When HfO₂ in the orthorhombic Pbcn structure with 6.25% La and 6.25% V substitution on the cation sublattice (stress-free, one quasi-random Hf28La2V2O64 cell) is calculated with HSE06 on r2SCAN+rVV10 geometries (remark: not checked against measurements), the highest filled level relative to the polar Pca21 phase's (aligned at the anions) is -0.24 eV and the lowest empty level relative to the polar Pca21 phase's (aligned at the anions) is 0.22 eV.
We ran HSE06 on r2SCAN+rVV10 geometries on tetragonal P42/nmc ZrO₂ with Sr and Nb substituting 6.25% and 12.5% of the cations, respectively (stress-free, one quasi-random Zr26Nb4Sr2O64 cell) (remark: not checked against measurements; the tetragonal cell is distorted, and is tetragonal only on average) and found that its highest filled level relative to the polar Pca21 phase's (aligned at the anions) is 0.00 eV and its lowest empty level relative to the polar Pca21 phase's (aligned at the anions) is 0.19 eV.
When antipolar orthorhombic (Pbca) ZrO₂ co-doped with 6.25 cat.% Mg and 12.5 cat.% Nb (stress-free, one quasi-random Zr26Nb4Mg2O64 cell) is calculated with HSE06 on r2SCAN+rVV10 geometries (remark: not checked against measurements), the highest filled level relative to the polar Pca21 phase's (aligned at the anions) is 0.08 eV and the lowest empty level relative to the polar Pca21 phase's (aligned at the anions) is -0.14 eV.
When antipolar o-Hf₀.₇₅Zr₀.₂₅O₂ (Pbca) with 6.25% Mg cation substitution compensated by 3.12% vacancies on the O sublattice (stress-free, one quasi-random Hf23Zr7Mg2O62 cell) is calculated with HSE06 on r2SCAN+rVV10 geometries (remark: not checked against measurements), the highest filled level relative to the polar Pca21 phase's (aligned at the anions) is -0.06 eV and the lowest empty level relative to the polar Pca21 phase's (aligned at the anions) is 0.05 eV.